First-principles data

formula & case & functional & remark & result \\
\hline
interstitial S atom beneath the Cu(100) surface & S in its lowest-energy position at 2.15–4.3 Å depth, 1.7 atoms nm⁻² & rev-vdW-DF2 & - & wavenumber ν̃ of the lowest of three localised sulfur vibrations in a static lattice 326 1/cm; vibrational wavenumber of S in the frozen host (intermediate mode of three) 329 1/cm; highest of the three vibrational frequencies of S (host atoms fixed) 350 1/cm \\
added sulfur atom in amorphous Ti$_{42}$Si$_{8}$N$_{50}$ & in one cell, at the highest saddle of the easiest endless path, with nearby atoms N 2.07, Si 2.14, Ti 2.29, Ti 2.55 Å away & DFT (r2SCAN) & a learned potential made the glass; no mode is imaginary here, as the unstable one also moves the host & wavenumber of the lowest of three localised sulfur modes in a rigid host 131 1/cm; frequency of the second-lowest of the three sulfur vibrational modes with the host held fixed 306 1/cm; highest of the three S vibrational frequencies with host atoms fixed 384 1/cm \\